r²SCAN predicts that Cr5Si [Cmmm] has a net magnetization of 0.00 μB/atom.